DFT results

r2SCAN gives Cu2HgGeS3Se in Cm a mean atomic volume of 21 Å³/atom. PBEsol predicts that SiF3 in Fm-3m, No. 225 has a calculated band gap of 4.1 eV. PBEsol predicts that PdPtSb2 in P-3m1, No. 164 has a ρλ along the c-axis of 11.45 10⁻¹⁶ Ω m². PET-OMAD-S (machine-learned potential) gives AgSO4 in P-1 (-1.5% biaxial strain in the (010) plane) a lowest q = 0 optical phonon frequency ν_opt (minus sign if imaginary) of 63.41 cm^-1. PET-OMAD-S (machine-learned potential) predicts that CaIn2Te4 in I4/m, No. 87 (remark: without LO-TO splitting) has a highest-frequency Γ mode without LO–TO splitting of 190 cm^-1. PBEsol gives GaAlN2 in R-3m (+2.25% uniaxial strain along [0001]) an E_strained − E_unstrained of 7.534 meV atom⁻¹ and an applied uniaxial stress (σ > 0 for tension) of 12.60 GPa. LAK predicts that Pt2Ag3Au3 in Fmmm (remark: doubtful: it includes the strain energy of another functional's geometry) has an E_form of 0.0 eV atom⁻¹. PBEsol predicts that Ag2CuSn in P4/mmm has an orientation-averaged ρλ product of 8.930 10⁻¹⁶ Ω m², a bulk resistivity × MFP, basal plane of 8.877 10⁻¹⁶ Ω m², a ρλ along the c-axis of 9.037 10⁻¹⁶ Ω m², a Poisson's ratio (Voigt–Reuss–Hill average) of 0.377, a polycrystalline P-wave velocity of 3.876 km/s and a polycrystalline transverse sound velocity of 1.722 km/s.